According to PET-OMAD-S (machine-learned potential), Rb2CdHfSe4 (P-6m2) has a formation energy of -0.77 eV/atom.

At the r²SCAN+D3(BJ) level, tetragonal bismuth oxybromide (uniaxially strained by -0.75% along [100]) shows a lowest optical phonon at the zone centre (negative if imaginary) of 61.58 cm⁻¹.